First-principles data

## oxygen vacancy with incorporated nitrogen near the interface between amorphous Al2O3 and the amorphous InGa3Zn2O8 beneath it, at a depth of 0.7 Å in amorphous Al2O3 from interface 1
TASK results
remark: one site in one model; the glass itself may hold the carrier; the passivant doesn't stay bonded at the defect; includes a wider rearrangement of the stack; an unsure charge correction; the same calculation in HSE06 missed its lab check
defect level (+5/+4) above E_V of a-InGa3Zn2O8: 0.50 eV

## oxygen-vacancy–hydrogen complex near the interface of Al2O3-capped GaN(0001), a-Al2O3/GaN(0001) Ga-face, interface 1, 1.1 Å into the a-Al2O3
TASK results
remark: one site in one model; a metastable level in HSE06; the passivant doesn't stay bonded at the defect; includes a wider rearrangement of the stack; the same calculation in HSE06 missed its lab check
thermodynamic charge-state transition energy (+3/+2) from the valence band top of GaN: 1.72 eV

## ZrHfO4 (space group Pc), substitutional Ta on the Hf site neighboring substitutional N on the O site, ordered alloy, lowest-energy configuration for each charge state
r²SCAN results
remark: not checked against measurements
relaxation volume ΔV_rel of the 0 charge state: -1.5 Å³
dE_f/dε for biaxial strain in the (001) plane, tension positive, q = 0: 35 meV/%
slope of defect formation energy vs. axial tensile strain, uniaxial stress in the [100] direction, q = 0: 9 meV/%

## Ta (space group Im-3m), randomly placed Ir atoms on Ta sites, 3.0 per 100 lattice sites
PBEsol results
calculated density: 17.3 g/cm³
volume change relative to the perfect crystal with the same number of lattice sites (uncertainty at least 0.5 percentage points): -0.9 %

## H on tetragonal MoSi2(112), Si-terminated and precovered with 1.8 C6H6 fragments/nm², supercell area of 1.65 nm²
RPBE//rev-vdW-DF2 results
remark: the same calculation in rev-vdW-DF2 missed its lab check on clean surfaces; an adsorbed state may be short-lived; the clean surface's cell may differ in width
shift in adsorption energy vs. the clean surface (positive if weaker): 0.19 eV

## rhombohedral TiZrPb2O6 (space group R3m), Zn in an interstitial position, chemical potentials referenced to the elemental phases
HSE06 results
remark: a lower state may be missing; not checked against measurements
ΔE_f(q = +1) with the Fermi energy at the VBM: -0.06 eV

## bixbyite Y2O3, Mn in an interstitial position, lowest-energy state along the hop path
r²SCAN results
remark: a rival form or path lies close; the supercell may bias an open shell's anisotropy; not checked against measurements
P_min (q = +2, E_F at VBM), lowest principal value of the elastic dipole tensor P_ij (P > 0 for expansion): 9.0 eV
middle of the three eigenvalues of the elastic dipole P, charge state q = +2, Fermi level pinned at the VBM, P > 0 for expansion: 11.0 eV
P_max(q = +2, E_F = E_VBM), largest eigenvalue of the elastic dipole tensor (positive = expansion): 13.6 eV

## amorphous In-Zn mixed oxide with a molar In-to-Zn ratio of 5:1, O atom (bonded to 4 In at 2.07 to 2.55 Å), quenched structure 3, no defects
LAK on r2SCAN geometries results
remark: such values missed their lab check; a learned potential made the glass
nuclear quadrupole coupling constant C_Q of ¹⁷O: 3.23 MHz